First-principles data

When monoclinic Y8Zn2In in C2/m is calculated with DFT (r2SCAN), the interband ε2 (3 eV) is 11 and the interband ε2 (5 eV) is 5.1.
We ran r²SCAN+rVV10 on monoclinic Na2Tl3InBr6 in C2/m and found that its energy above hull is 41 meV/atom, its cohesive energy is 2.90 eV/atom, its density is 5.39 g/cm³ and its formation energy with spin-orbit coupling is -1.115 eV/atom.
When rhombohedral CoPtSn4 in R-3m is calculated with DFT (r2SCAN), the electrons per atom (filled shells, Sn 5p) is 2.6 and the band centre from the Fermi level (filled shells, Sn 5p) is -3.92 eV.
We ran DFT (r2SCAN) on Li2MgHg4Cd in R-3m and found that its absorption of a small sphere in water (400 to 700 nm) is 9.0 μm²/μm³ and its absorption of a small sphere in water (700 to 1350 nm) is 1.5 μm²/μm³.
We ran DFT (r2SCAN) on tetragonal La2YMg5 in I4/mmm and found that its colour CIELAB (L*) is 83, its colour CIELAB (a*) is -4, its colour CIELAB (b*) is 3 and its colour CIELAB (C*) is 5.
We ran DFT (r2SCAN) on trigonal Co2Al2Si in P-3m1 and found that its unscreened plasma energy of free electrons is 5.01 eV, its least unscreened plasma energy over polarisations is 4.13 eV, its lowest plasmon is 19.56 eV, its sunlight absorbed by an opaque piece is 50 %, its daylight through a 10 nm film is 38 % and its width of hyperbolic range is 0.00 eV.
We ran hybrid DFT (HSE06) on monoclinic KCoNpS3 in P21/m and found that its calculated band gap is 0.00 eV.
We ran DFT (r2SCAN) on tetragonal La5Sc2Mg in I4mm and found that its shear modulus is 15.3 GPa, its Young's modulus is 39.4 GPa, its Poisson ratio is 0.29, its density is 5.26 g/cm³, its hydrostatic bulk modulus is 31.5 GPa and its universal anisotropy index is 2.4.
When monoclinic PbCo2(HPO3)3 in Cm is calculated with r²SCAN+U, the bulk modulus is 79 GPa.
We ran DFT (r2SCAN) on tetragonal MgGa6 in P4/mmm and found that its mean interband ε2 from 800 to 2500 nm is 64.
When Mn3Al2Si3O12 in Ia-3d is calculated with r²SCAN+U, the mean Bader charge (Mn) is 1.58 e, the mean Bader charge (Al) is 2.61 e, the mean Bader charge (Si) is 3.31 e and the mean Bader charge (O) is -1.66 e.
When trigonal MgInPuCl6 in P-31c is calculated with r²SCAN+U, the net moment is 0.56 μB/atom.
We ran r²SCAN+rVV10 shifted to the HSE06 gap on rhombohedral Na2PbCl6 in R-3 and found that its refractive index at 589 nm (across c) is 1.94 and its refractive index at 589 nm (along c) is 1.96.
When triclinic C7H9BrClNO4 in P-1 is calculated with hybrid DFT (HSE06), the calculated least direct gap is 5.21 eV and the calculated band gap with spin-orbit coupling is 4.95 eV.
We ran DFT (r2SCAN) on Y2Hf2O7 pyrochlore and found that its shear modulus is 103 GPa, its Young's modulus is 260 GPa, its Poisson ratio is 0.26, its density is 7.51 g/cm³, its hydrostatic bulk modulus is 182 GPa and its universal anisotropy index is 0.02.
When BaSr2 in R-3m is calculated with DFT (r2SCAN), the unscreened plasma energy of free electrons is 1.74 eV, the lowest plasmon is 4.82 eV, the width of clear window above plasmon is 0.00 eV, the plasmonic quality −ε1/ε2 at 633 nm is 0.51, the sunlight absorbed by an opaque piece is 44 % and the daylight through a 10 nm film is 45 %.